Calculated properties

Calculations on Sn2SSeTe2 [P3m1] (-1% biaxial strain in the (0001) plane) with r²SCAN+rVV10 yield a density of states within about 0.2 eV of the Fermi level of 0.217 states/eV per atom, an energy relative to the unstrained cell of 1.971 meV/atom and a mean in-plane stress, positive in tension of -1.026 GPa.
With DFT (LDA), we obtain for Cu3Au-type Pt3Zn (in the CoPt3 lattice) (remark: doubtful) a density of states within about 0.2 eV of the Fermi level of 0.816 states/eV per atom and a mean Fermi velocity of 4.411 10⁵ m/s.
Calculations on YAgSi [P-62m] with DFT (LDA) yield a density of states within about 0.2 eV of the Fermi level of 0.164 states/eV per atom.
Calculations on HfSc2In [P4/mmm] with WC yield a density of states within about 0.2 eV of the Fermi level of 0.964 states/eV per atom and a mean Fermi velocity of 3.189 10⁵ m/s.
Calculations on zeta′-SnAu5 (pressure: 20 GPa) with HISS yield a density of states within about 0.2 eV of the Fermi level of 0.182 states/eV per atom.
Calculations on ZrNiAl-type SnPdLa (uniaxial strain ε = +1.5% along [11-20]) with rSCAN yield a density of states within about 0.2 eV of the Fermi level of 0.272 states/eV per atom.
Calculations on InIr5 [P-62m] with revTPSS yield a density of states within about 0.2 eV of the Fermi level of 0.921 states/eV per atom.
With DFT-r2SCAN, we obtain for Ag [Fm-3m] a density of states within about 0.2 eV of the Fermi level of 0.257 states/eV per atom, a mean Fermi velocity of 14.73 10⁵ m/s, a Drude plasma energy (mean over directions) of 9.323 eV and a resistivity times mean free path, ρλ (mean over directions) of 8.521 10⁻¹⁶ Ω m². Measurements on it find a plasma energy of 9 eV.
With TASK, we obtain for BiInY6O2 [Fm-3m] a density of states within about 0.2 eV of the Fermi level of 0.848 states/eV per atom.
Calculations on Al2Os2LaB [P4/mmm] with MS-PBEl yield a density of states within about 0.2 eV of the Fermi level of 0.337 states/eV per atom.
Calculations on ScGe2 [Cmcm] (+1% biaxial strain parallel to (001)) with DFT-HSE06 yield a density of states within about 0.2 eV of the Fermi level of 0.357 states/eV per atom, an energy relative to the unstrained cell of 1.813 meV/atom and a mean in-plane stress, positive in tension of 1.601 GPa.
Calculations on Sc4PAsBi2 [P2/m] (at 0.5 GPa) with DFT-HSE06 yield a density of states within about 0.2 eV of the Fermi level of 0.151 states/eV per atom.
Calculations on MnGaGe [P4/nmm] (+1.5% shear strain between [110] and [001]) with DFT-r2SCAN yield a density of states within about 0.2 eV of the Fermi level of 0.507 states/eV per atom, a spin polarisation near the Fermi level of -24.04 %, a largest spin moment on one atom of 3.314 μB, an energy relative to the unstrained cell of 0.697 meV/atom and a shear stress of 0.941 GPa. As measured, unstrained MnGaGe (Cu2Sb type, P4/nmm) has an ordered moment of 1.66 μB (for Mn, M(I) site).
Calculations on ZrTi2Ru3 [P4/mmm] with DFT-r2SCAN yield a density of states within about 0.2 eV of the Fermi level of 0.239 states/eV per atom.
With AM05, we obtain for Al6TiZr [P4/mmm] (remark: doubtful) a density of states within about 0.2 eV of the Fermi level of 0.557 states/eV per atom.
Calculations on Sc2GaAl [Fm-3m] with WC yield a density of states within about 0.2 eV of the Fermi level of 0.462 states/eV per atom.
Calculations on ZrP [R3m] with DFT-PBEsol yield a density of states within about 0.2 eV of the Fermi level of 0.234 states/eV per atom, a mean Fermi velocity of 3.608 10⁵ m/s, a Drude plasma energy (mean over directions) of 2.084 eV, a Drude plasma energy (in the basal plane) of 2.310 eV, a Drude plasma energy (along c) of 1.536 eV and a resistivity times mean free path, ρλ (mean over directions) of 42.80 10⁻¹⁶ Ω m².
Calculations on Al4AgNi2Rh [P4/mmm] with rev-vdW-DF2 yield a density of states within about 0.2 eV of the Fermi level of 0.444 states/eV per atom.
Calculations on CoY [Cmcm] (in the YGe lattice) with DFT-PBEsol yield a density of states within about 0.2 eV of the Fermi level of 1.000 states/eV per atom, a mean Fermi velocity of 2.134 10⁵ m/s, a spin polarisation near the Fermi level of -16.60 % and a largest spin moment on one atom of 0.686 μB.
Calculations on InAgZr6 [Pm-3] with WC yield a density of states within about 0.2 eV of the Fermi level of 0.949 states/eV per atom.
With DFT (LDA), we obtain for NiPd2Ta [P4/mmm] (-1.2% biaxial strain parallel to (001)) a density of states within about 0.2 eV of the Fermi level of 1.649 states/eV per atom, a mean Fermi velocity of 1.903 10⁵ m/s, a largest spin moment on one atom of 0.000 μB, an energy relative to the unstrained cell of 4.558 meV/atom and a mean in-plane stress, positive in tension of -4.467 GPa.
Calculations on GaIr2Sc3 [P4/mmm] with LAK (remark: doubtful) yield a density of states within about 0.2 eV of the Fermi level of 0.363 states/eV per atom.
Calculations on Co2CaSi2 [I4/mmm] with rSCAN yield a density of states within about 0.2 eV of the Fermi level of 0.361 states/eV per atom.
With OFR2, we obtain for HgZnAu4Cd2Ba2 [C222] (remark: doubtful) a density of states within about 0.2 eV of the Fermi level of 0.475 states/eV per atom.